DFT results

Ni2SnTe2 [P63/mmc], sheet, 1 layer; HSE06+D3(BJ); electron work function: 5.2 eV
rhombohedral cesium gadolinium sulfide (CsGdS2) [R-3m], Rb on the Cs site, site fraction 1/7; DFT-r2SCAN; calculated largest E_g near the Fermi energy: 2.206 eV; calculated energy gap between occupied and unoccupied states: 2.206 eV
tetragonal strontium gallium nitride (SrGaN) [P4/nmm]; DFT-HSE06; calculated E_gap: 0.0 eV
orthorhombic NaHF2(001) [Pnnm], t_film = 10.3 Å; SCAN+rVV10; E_vac − E_VBM: 8.6 eV
monoclinic tin zinc oxide (SnZnO2) [Pm], (010) face, t_film = 8.5 Å; DFT-r2SCAN; calculated E_gap: 1.5 eV
Sn12Ge29As [Cm]; DFT-HSE06; N(E) within ~0.4 eV of E_F: 0.103 states/eV per atom
monoclinic Ti2W2CoPt3Si8 [C2/m]; PET-OMat-S (machine-learned potential); θ_D from elastic constants: 333.5 K
Zr3Ga7 [C2/m], (110) surface, 7.7 Å film; DFT-r2SCAN; N(E) within ~0.2 eV of E_F: 0.368 states/eV per atom
plumboselite (Pb3SeO5) [Cmc21], In on the Se site, site fraction 1/4; MS-PBEl; total spin magnetic moment of the cell: 1 μB; highest spin magnetic moment among all atomic sites: 0.282 μB
Cs2CaCl4 [I4/mmm]; PET-MAD-S 1.6 (machine-learned potential); average volume per atom: 36 Å³ per atom
triclinic magnesium cadmium mercury selenide (Mg2CdHgSe4) [P1], Sb on the Hg site, site fraction 1/4; DFT-HSE06 (remark: doubtful); calculated largest E_g near the Fermi energy: 0.984 eV
Ca6Ir6Al2Ga [Immm]; DFT-r2SCAN; average volume per atom: 20 Å³ per atom
monoclinic intermetallic IrRhAl4 [C2/m]; DFT-PBEsol; compression modulus: 181 GPa
Hf2CrN3 [Immm], (001) surface, 18.4 Å film; HSEsol; calculated E_gap: 0.0 eV
CdCoOS, (100) film, about 11 Å thick (on the ordered crystal's own axes), with Pb for the outermost Cd; BEEF-vdW (remark: doubtful: the cells may differ in a second way, such as a distortion that only some of them made, so their differences needn't come from the stated change); N(E) within ~0.2 eV of E_F: 0.461 states/eV per atom; spin polarisation of the electronic states near the Fermi level: -76.42 %; highest spin magnetic moment among all atomic sites: 2.245 μB
orthorhombic hafnium tantalum silicide (HfTaSi) [Fmmm]; SG4; calculated E_gap: 0.0 eV